Calculated properties

learned potential, on a structure that it relaxed and DFT didn't predicts that the (11-1) surface of Al2Ge2O7 (C2/c) has an OH adsorption energy E_ads by machine-learned force field (MLFF-optimised geometry, not re-optimised with DFT) of 1.41 eV. learned potential, on a structure that it relaxed and DFT didn't predicts that the (01-12) surface plane of rhombohedral Zn2Ni3SbO8 (R-3m, rhombohedral) (slab: large) has an OH adsorption energy E_ads by machine-learned force field (MLFF-optimised geometry, not re-optimised with DFT) of 1.44 eV, an OOH adsorption energy E_ads by machine-learned force field (MLFF-optimised geometry, not re-optimised with DFT) of 4.25 eV and a MLIP adsorption energy difference (OH minus OOH) on an MLIP-relaxed structure without DFT relaxation of -2.81 eV.